DFT results

formula, symmetry, case, functional, remark, result
Co2AlSi2, P-3m1, "Ru substituting for Al, 1 in 6", r²SCAN, -, density of electronic states g(E) within roughly 0.4 eV on either side of the Fermi level 0.350 states/eV per atom; spin polarisation in the vicinity of the Fermi level -7.32 %; cell spin magnetic moment 3.18 μB; maximum atom-resolved spin moment 1.464 μB
VTi2O6, "C222, no. 21", "Pd on the vanadium site (Pd_{V}), sublattice concentration 1/4", HSE06, -, density of electronic states g(E) within roughly 0.4 eV on either side of the Fermi level 0.000 states/eV per atom; cell spin magnetic moment 1 μB; maximum atom-resolved spin moment 0.756 μB
ZnCuY2As2O2, "P-4m2, no. 115", "neutral Cu antisite on the Y site (Cu_{Y}), 32-site supercell", r2SCAN+SOC, -, density of electronic states g(E) within roughly 0.4 eV on either side of the Fermi level 0.315 states/eV per atom
In8Sr, "I4/mmm, no. 139", "neutral In monovacancy (V_{In}) (next to 11 In and 1 Sr), 27-site supercell", LDA, -, density of electronic states g(E) within roughly 0.4 eV on either side of the Fermi level 0.448 states/eV per atom
HgGeTe, P3m1, "neutral Ge vacancy, 27-atom cell", HISS, -, density of electronic states g(E) within roughly 0.4 eV on either side of the Fermi level 0.219 states/eV per atom
BiAuCa, "Cmc2_1, no. 36", "neutral Ca monovacancy (V_{Ca}), 24-site supercell", r2SCAN+D3(BJ)-ATM, "doubtful: the average over energy may be far from the value at the Fermi level itself, and can even change the other way", density of electronic states g(E) within roughly 0.4 eV on either side of the Fermi level 0.235 states/eV per atom
Al8Mn5, "R3m, no. 160", "vanadium on the Mn site (next to 8 Al and 4 Mn), sublattice concentration 1/10", PBEsol, -, density of electronic states g(E) within roughly 0.4 eV on either side of the Fermi level 0.742 states/eV per atom; spin polarisation in the vicinity of the Fermi level -7.68 %; cell spin magnetic moment 3.047 μB; maximum atom-resolved spin moment 1.389 μB
Ag8Ni, "I4/mmm, no. 139", "Pt on the Ag site (Pt_{Ag}) (next to 10 Ag and 2 Ni), sublattice concentration 1/24", PBEsol, -, density of electronic states g(E) within roughly 0.4 eV on either side of the Fermi level 0.500 states/eV per atom
AlIn4N2As3, "Cm, no. 8", "Cd on the In site (Cd_{In}) (next to 4 As), sublattice concentration 1/12", vdW-DF-cx, -, density of electronic states g(E) within roughly 0.4 eV on either side of the Fermi level 0.146 states/eV per atom
Ru2LaMgGe2, "P4mm, no. 99", -, BEEF-vdW, -, density of electronic states g(E) within roughly 0.4 eV on either side of the Fermi level 0.438 states/eV per atom
Au2VTi5, "P-4m2, no. 115", "neutral Au monovacancy (v_{Au}), 32-site supercell", PBEsol, -, density of electronic states g(E) within roughly 0.4 eV on either side of the Fermi level 1.085 states/eV per atom; spin polarisation in the vicinity of the Fermi level -0.20 %; cell spin magnetic moment 0.710 μB; maximum atom-resolved spin moment 0.382 μB
MoTaZr2C4, "P2/m, no. 10", -, LDA, -, density of electronic states g(E) within roughly 0.4 eV on either side of the Fermi level 0.336 states/eV per atom
Cu4IrHf, "F-43m, no. 216", -, r2SCAN+SOC, -, density of electronic states g(E) within roughly 0.4 eV on either side of the Fermi level 0.593 states/eV per atom
Cr3Si-type trimolybdenum silicide, -, "Cr on the Si site (Cr_{Si}), sublattice concentration 1/8", rMS-RPBEl, -, density of electronic states g(E) within roughly 0.4 eV on either side of the Fermi level 0.531 states/eV per atom; spin polarisation in the vicinity of the Fermi level 6.13 %; cell spin magnetic moment 3.006 μB; maximum atom-resolved spin moment 2.481 μB
Y2O, "Fddd, no. 70", -, r2SCAN+rVV10, -, density of electronic states g(E) within roughly 0.4 eV on either side of the Fermi level 0.592 states/eV per atom
In2Cu9Mg, "C2/m, no. 12", "neutral C in an interstitial position (C_{i}), 36-site supercell", vdW-DF2, -, density of electronic states g(E) within roughly 0.4 eV on either side of the Fermi level 0.324 states/eV per atom